First-principles data

NaGdGe<sub>38</sub>Te<sub>8</sub>Se<sub>32</sub> (#1) by r2SCAN → formation energy -0.21 eV per atom